Calculated properties

compound & space group & case & method & shortest Li···Li pair distance d$_{min}$ [Å] \\
\hline
Rh4LiSn7 & P1 & middle pair & r²SCAN & 3.610 \\